{"formula": "a-SiO2 terminated by OH at an areal density of 4.1 nm⁻²", "case": "band of the rock of CH3 bonded to N (mixed with the antisymmetric deformation of CH3 bonded to N; the highest in wavenumber of 3 such; 2 modes per cell) at the reacting site before the step O-H* + O-Hf(C5H5)(NMe2)2* → (O)2Hf(C5H5)(NMe2)* + HNMe2 (earlier: HfCp(NMe2)3 binds at O-H and loses NMe2 as HNMe2), 1.5 nm² supercell", "xc": "PBEsol", "remark": "such values missed their lab check in r2SCAN+rVV10; one small patch, and a learned potential made the glass", "ω_harm (intensity-weighted mean) [cm^-1]": 1237}
{"formula": "amorphous InGaZnO4", "case": "O atom (neighbours Ga at 1.85 Å (which has 4 O), Zn at 2.10 Å (4 O), Zn at 2.14 Å (5 O), In at 2.22 Å (4 O); 2.32 Å from the defect) at an O vacancy (charge 0; the missing O was bonded to 2 In, 1 Ga and 1 Zn; nearest metals In at 2.0 Å, In at 2.1 Å, Ga at 2.4 Å, Zn at 2.4 Å and In at 3.2 Å)", "xc": "r2SCAN with half a core hole", "remark": "such values missed their lab check; a learned potential made the glass", "O K-edge NEXAFS onset shift referenced to the same atom without the defect [eV]": -0.19, "change in oxygen K-edge X-ray absorption centroid energy from that of the same atom without the defect [eV]": -0.58}